First-principles data

A defect pair of a vacant O site and F replacing O in A-type lanthana (charge -2, spin 3/2, on the O site with 6 La at a mean 2.73 Å and the O site with 4 La at a mean 2.39 Å, about Cs symmetry, nucleus: La with 5 O at 2.35 to 3.02 Å and 1 F at 2.91 Å, with the most spin, mean of 2 alike) was studied in r2SCAN on HSE06 geometries (remark: hardly checked against measurements for such a metal; the ground state is unsure; the orbital term is left out, and may be large; the isotropic part lacks core polarization), where its isotropic ¹³⁹La hyperfine coupling a equals 73.5 MHz and its axial ¹³⁹La hyperfine coupling b (A∥ = a + 2b) equals 3.29 MHz.